| Crystal | Symmetry | System | Method | Remark | Result | lab value |
|---|---|---|---|---|---|---|
| Ti3Cr3Si2 | R32, No. 155 | - | r²SCAN | doubtful | ΔE_mix vs. Pm-3n Ti3Si and Pm-3n Cr3Si 42.39 meV per atom | - |
| CsRbAuP | P21/m, No. 11 | neutral V_P defect, 32-atom cell | DD-r²SCANH | - | calculated width of the largest electronic gap close to EF 0.852 eV; total spin magnetic moment of the cell 1 μB; largest on-site spin moment 0.033 μB | - |
| TiTa2VC3 | R3m, No. 160 | neutral Ta_i defect, 28-atom cell, from the pure elements | GGA-PBEsol | - | ΔEf 5.1 eV | - |
| Ir2AuSi2 | I4/mmm, No. 139 | - | r²SCAN | - | near-Fermi-level density of states (DOS, window half-width ≈ 0.2 eV) 0.168 states/eV per atom | - |
| Ga2Al3P4As | Imm2, No. 44 | (010) surface, 7.8 Å film | rSCAN | doubtful: it includes the strain energy of another functional's geometry | specific surface energy 0.9 J m-2 | - |
| γ′-GaSe | - | - | HSE12s | - | calculated energy gap 1.8 eV | GaSe (layered): band gap 2.05 eV |
| bronze-phase TiO2 | - | Pd_Ti defect (5-fold site), 1 in 12 | HSE | - | calculated width of the largest electronic gap close to EF 3.554 eV; calculated highest occupied to lowest unoccupied eigenvalue gap 3.554 eV | TiO2 (TiO2 (B), C2/m): band gap 3.0 eV (n-type) |
| InGa4NAs4 | Cm, No. 8 | (010) surface, 7.8 Å film | HISS+SOC | doubtful: it includes the strain energy of another functional's geometry | specific surface energy 0.5 J m-2 | - |
| CsLiTlBi | R3m, No. 160 | (11-20) surface, 9.8 Å film | GGA-PBEsol | - | calculated Eg (direct) 0.485 eV | - |
| YZn2Sn2 | Cmcm, No. 63 | (001) surface, 6.5 Å film | optPBE-vdW | - | vacuum work function 4.3 eV | - |
| Ba2MgAl7 | P-4m2, No. 115 | neutral V_Al defect (site 1 of 5), 30-atom cell, from the pure elements | GGA-PBEsol | - | ΔEf 2.1 eV | - |
| Ag3Al5 | P4mm, No. 99 | - | DFT-LDA | - | near-Fermi-level density of states (DOS, window half-width ≈ 0.4 eV) 0.314 states/eV per atom | - |
| Ca8Sb5Te | I-4 | Pb substituting for Sb (site 1 of 2), 1 in 10 | r²SCAN | - | lattice constant a 9.505 Å; c lattice constant 9.480 Å; mean dopant-site bond length (CN = 8) 3.367 Å; relative change in mean atomic volume 0.648 % | - |
| FeCo2Pt5Ni2 | P2/m | - | GGA-PBEsol | - | lattice constant a 4.517 Å; lattice constant b 2.672 Å; c lattice constant 10.84 Å; crystallographic density Dx 16.16 g/cm³; mean NN distance 2.596 Å; lattice angle β of the conventional cell 95.80 deg | - |
| KSmF4 | Pnma | (001) surface, 7.7 Å film | GGA-PBEsol | - | specific surface energy 0.4 J m-2 | - |
| CaBiTeSeBr | C2/m, No. 12 | - | r²SCAN | - | effective mass of electrons 0.28 m_0 | - |